According to transition-state theory on optB88-vdW//r2SCAN+rVV10, the reaction [C6H6N]* + Hf(MeCp)2Me(OMe) → Me* + [C6H6N]Hf(MeCp)2(OMe) (Hf(MeCp)2Me(OMe) = methoxo(methyl)bis(methylcyclopentadienyl)hafnium) at a full inhibitor layer of aniline (bound by aniline → C6H6N* + ½ H2; 5.4 per nm²), less one molecule per cell, on bare Cu(111) surface (10 Pa gas pressure, 1.48 nm² cell) (remark: not checked against measurements; a surface atom is drawn up, over an unknown barrier; from a constrained structure, not a true saddle; the separated products may be too high; the top may be a constrained point on the way into the layer; with estimated vibrations) has a log10 of the site-normalised net rate (s⁻¹) at 150 °C, parallel reactions not considered of -17.4, a log10 of the site-normalised net rate (s⁻¹) at 250 °C, parallel reactions not considered of -14.7 and a log10 of the site-normalised net rate (s⁻¹) at 350 °C, parallel reactions not considered of -12.9.